First-principles data

Within r²SCAN+rVV10, a loss peak (mostly the umbrella of CH3 bonded to Si) in the infrared difference spectrum (after less before, reacting groups only, field normal to the surface, 20 cm-1 line width) of the step O-SiMe3* + SiH2(NEt2)2 → O-SiH2(NEt2)* + SiMe3(NEt2) (earlier: SiMe3(NMe2) binds at O-H and loses NMe2 as HNMe2) on (101)-oriented alpha-cristobalite SiO2 with 4.9 Q3 Si-OH surface sites per nm² (1.6 nm² supercell) (remark: not checked against measurements; the product may have lower forms) is found to have an integrated IR intensity of a single line as high as the loss peak, per cell of 16 km/mol.